Formula & Space group & Case & Method & Remark & Result \\
\hline
In-Ga-Zn oxide (amorphous, 4:1:1 metal atomic ratio) & - & In atom (neighbours O at 2.07, 2.14, 2.19, 2.25, 2.29, 2.37 and 2.55 Å; nearest metal In at 3.02 Å), undefected host, quenched structure no. 7 & HSE06 ΔSCF on r2SCAN geometries & not checked against measurements; a learned potential made the glass & In 3d core-level binding energy shift relative to the In average in the defect-free film -0.09 eV \\
monolayer of MoS2, then modified (added Cl: 2.9 per nm²) & - & recoil ejection of Cl from the surface, kick along the outward normal to the Cl atom, which has 2 Cl-Mo bonds to the surface and lies 4.29 Å below the highest atom, 1.40 nm² cell at 0 K, one trajectory after a recoil of 4.789 eV & r2SCAN molecular dynamics & - & attractive force drawing Cl back to the surface after 10.26 fs 2.12 eV/Å; attractive force drawing Cl back to the surface after 22.49 fs 2.36 eV/Å; attractive force drawing Cl back to the surface after 37.43 fs 1.69 eV/Å; attractive force drawing Cl back to the surface after 55.65 fs 0.72 eV/Å; attractive force drawing Cl back to the surface after 76.33 fs 0.46 eV/Å; attractive force drawing Cl back to the surface after 99.82 fs 0.42 eV/Å \\
zinc-blende CdS & F-43m & interstitial Ni & DD-RSH-CAM & - & shortest Ni–S separation, defect charge +2 2.40 Å; shortest Ni–S separation, defect charge +1 2.47 Å \\
Nb_5 on clean β-Mo2N(001) & - & most favorable adsorption geometry found, cluster unreacted with the surface & DFT (PBEsol) & the same calculation in r2SCAN+rVV10 missed its lab check; rests on an intact structure that is metastable against reacting with the surface & binding energy relative to separate adsorbed clusters of 3 and 2 atoms (positive if bound) 1.79 eV \\
Si(111) slab with every first-layer Si singly terminated by Cl & - & O atom (bonded to 2 Si of the surface) of reacted H2O2 (split into H2O (with no bond to the surface) and O (on Si)), surface concentration Γ = 0.87 nm⁻² & r2SCAN on r2SCAN+rVV10 geometries & other products may be lower & net Bader charge of the oxygen atom in the ground state -1.64 e; Bader charge of O with the core hole (hole charge included) -0.97 e; Bader electrons gained by the adsorbate upon core-hole creation (overestimates the charge transfer) 0.32 \\
Ru(0001), with a quarter layer of O in hcp hollows (2×2) & - & Br atom (bonded to Ti, and to Ru of the surface) of intact adsorbed TiBr4, coverage 0.99 per nm² & r2SCAN ΔSCF on r2SCAN+rVV10 geometries & its lab check passed, but had no case like this; partly dissociated, with a bond stretched by over 18%; at best metastable, as a reacted form is lower; a bond of the surface opens & Br 3d5/2 BE (vs. EF, one-point calibration to experiment) 68.71 eV \\
cubic ruthenium monosilicide (RuSi) & Pm-3m & Rh diffusion via vacancies, replacing ruthenium, with a ruthenium-site vacancy as its partner & optB86b-vdW on r2SCAN geometries & not checked against measurements & solute–vacancy binding energy (positive = attractive) 0.18 eV \\
gas-phase abstraction ScCp2Cl + SiCl3 → ScCp2 + SiCl4 & - & - & ωB97X-D3(BJ) & - & entropy change of the reaction at 298 K and 1 bar -18.2 J/(mol K); change in zero-point energy on reaction -5.4 kJ/mol \\
Ba,Ta-codoped polar orthorhombic ZrO2 (Pca2₁) with 3.12% Ba and 6.25% Ta on the cation sites & - & zero stress, one Zr29Ta2BaO64 SQS supercell, coherent switching, oxygen moving across the cation planes, Pbcm pathway & r2SCAN+rVV10 & - & mean displacement of the anion sublattice relative to the cation sublattice 0.696 Å; path-averaged dynamical charge of the anion -2.03 e \\
the reaction HCHO* → CH2* + O* on Mo(110) precovered with 10.7 F per nm² & - & 1.12 nm² cell & harmonic transition-state theory on r2SCAN+rVV10//rev-vdW-DF2 & the same calculation in rev-vdW-DF2 missed its lab check on clean surfaces' barriers; the layer has a lower arrangement that the search missed; the layer rearranges into a higher form than its reference, and a lower one may exist; any barrier to entering the layer is left out & log10 of the unblocked reaction probability per gas-surface encounter at 300 °C (no blocking by the layer) 0.0 \\
Ti(CH3)Cl3* dissociation to Ti(CH2)Cl3* and H* on C54-phase TiSi2(131) with mixed Si/Ti termination (indexed with a < b < c) & - & - & r2SCAN+rVV10//rev-vdW-DF2 & this method puts whole depositions too far uphill & ΔE_rxn (species adsorbed separately) -0.37 eV \\
Si3H8(ads) → SiH3SiH2(ads) + SiH3(ads) on NiSi2(111) (Si termination, Si precoverage 15.6 nm⁻²) & - & lateral cell area: 1.15 nm² & rev-vdW-DF2 & - & silicon–silicon distance in the transition structure (bond being broken) 2.65 Å; ν‡ (magnitude of the imaginary frequency, fixed slab) 285 cm⁻¹; total net Bader charge of the adsorbed species in the TS geometry -0.10 e; E_ZPE(TS) − E_ZPE(IS) -0.04 eV \\
gaseous Ti(OMe)4(SMe2) & - & name: (dimethyl sulfide)tetramethoxotitanium & ωB97M-V//ωB97X-D3(BJ) & - & energy of the relaxed cation relative to the cation at the neutral geometry -1.06 eV \\
clean β-Ga2O3(010) slab & - & C atom (bonded to 3 F and C; C-F 1.32 to 1.41 Å, C-C 1.50 Å) of intact adsorbed hexafluoroacetylacetone (enol), surface concentration Γ = 0.73 nm⁻² & HSE06 ΔSCF on r2SCAN+rVV10 geometries & not checked against measurements; the surface is metastable, as it has a lower form; at best metastable, as a reacted form is lower; a bond of the surface opens; less sure, as electrons probably drifted into a level that the hole pulls down & C 1s core-level shift with respect to the C atom of gaseous hexafluoroacetylacetone that is bonded to 3 F and C and lies 1.34, 1.34, 1.34 and 1.52 Å from its heavy neighbours -0.42 eV \\
bare wurtzite ZnO(10-10) & - & ordered monolayer of the carboxylic acid C12H25NO2 (R-COOH → RCOO* + H*, R = 11-aminoundecyl, H* on a surface anion), 3.98 molecules per nm², 2 per cell & optB88-vdW on rev-vdW-DF2 geometries & this kind of calculation missed its lab check; such changes were mostly too negative & Φ_coated − Φ_uncoated (step in E_vac at zero band bending) -1.84 eV \\
α-cristobalite SiO2(101) with 4.9 single silanols per nm² & - & reaction Ga-O-H* + ZnEt2 → Ga-O-ZnEt* + C2H6 (next cycle's ligand exchange; following O-H* + GaMe3 → O-GaMe2* + CH4 and then O-GaMe2* + H2O → O-GaMe(OH)* + CH4 and then O-GaMe(OH)* + H2O → O-Ga(OH)2* + CH4; the grafted Ga is bonded to one O and one OH of the surface), 1.63 nm² cell & transition-state theory on r2SCAN+rVV10 & this method missed its lab check on barriers; the starting surface has a lower form & decadic logarithm of the unimolecular rate constant (s⁻¹) for reaction of the adsorbed complex at 300 °C 5.6; decadic logarithm of the unimolecular rate constant (s⁻¹) for reaction of the adsorbed complex at 400 °C 6.7 \\